Zn₄Cd₂Ba (I4/mmm, no. 139) | r²SCAN | volume 20.7 Å³/atom
PbHf₂C (R3̄m, no. 166) | r²SCAN | volume 18.1 Å³/atom